Within r²SCAN+rVV10, the reaction ZnEt2 → ZnEt* + Et* (dissociative adsorption) on (110)-oriented Mo surface carrying 50% of a monolayer of O in threefold hollows with 2×1 ordering (periodic surface cell, 1.12 nm²) is found to have a zero-point vibrational contribution to the activation energy out of the adsorbed precursor state of -0.01 eV, a zero-point vibrational energy (ZPVE) correction to the TS energy, relative to the separated reactants of -0.03 eV, a zero-point vibrational contribution to ΔE$_{ads}$ in the pre-reaction state of -0.02 eV and a zero-point correction to ΔE$_{rxn}$, from the separated reactants to the product of 0.02 eV.

the reaction of the OH⁻ anion with GeH(SiH$_3$)(OH)–SiH$_3$ (model compound for SiGe) that cleaves the Ge–Si linkage in water (3 extra explicit H2O, [etchant] = 1 M, associative pathway) was studied in ωB97M-V/SMD//B3LYP-D4 (remark: this method missed its lab check; ωB97M-V's barriers for Ge and SiGe are far above those from measured etch rates), where its in vacuo electronic energy contribution to the free energy of activation at 25 °C equals -24.6 kJ mol⁻¹, its implicit solvation contribution to the free energy barrier at 25 °C equals 61.8 kJ mol⁻¹, its zero-point energy contribution to the Gibbs free energy of activation at 25 °C equals -3.4 kJ mol⁻¹, its finite-temperature enthalpy correction to the Gibbs free energy barrier (without ZPVE) at 25 °C equals 0.2 kJ mol⁻¹ and its entropic contribution (−TΔS‡) to the Gibbs free energy of activation at 25 °C equals 50.8 kJ mol⁻¹.